First-principles data

| crystal | symmetry | case | theory | remark | energy of substitution [eV] |
|---|---|---|---|---|---|
| Ta6Ga5 | P63/mmc | aluminum substituting for gallium (next to 8 Ta), 1 in every 20 substituted | PBEsol | - | 0.20 |
| α-NiMoO4 | C2/m | beryllium substituting for nickel (site 1 of 2), 1 in every 4 substituted | r2SCAN+rVV10 | - | -2.53 |
| Ag2GeSiTe4 | Fmm2 | indium substituting for germanium, 1 in every 4 substituted | PBEsol | - | -0.53 |
| CaMg2Y3 | P4/mmm | cadmium substituting for magnesium, 1 in every 8 substituted | SevenNet-l3i5 (machine-learned potential) | - | -0.64 |
| RbAu3Si | R3 | germanium substituting for silicon, 1 in every 7 substituted | r2SCAN+rVV10 | - | 0.21 |
| TaNi3 | P63/mmc | vanadium substituting for tantalum, 1 in every 6 substituted | HSE06 | - | 0.77 |
| omega-Ti | - | substitutional nickel dopant (14-fold site), 1 in every 36 substituted | HSE06 | - | 0.99 |
| stannite Cu2HgSnSe4 | I-42m | Hf substituting for Sn, 1 in 4 | PBEsol | - | -1.60 |
| SrCaSn2O6 | Pmn21 | chlorine substituting for oxygen (site 4 of 4), 1 in every 24 substituted | HSE06 | doubtful: it includes the strain energy of another functional's geometry | 4.34 |
| VCo3Si5 | I-4m2 | platinum substituting for cobalt (next to 8 Si), 1 in every 12 substituted | HSE06 | - | -1.08 |
| NiZn6 | Cmcm | Al substituting for Zn (next to 2 Ni and 7 Zn), 1 in 24 | r2SCAN | - | -0.35 |
| K2Pb2AsSb | P3m1 | germanium substituting for antimony, 1 in every 4 substituted | PBEsol | - | 0.87 |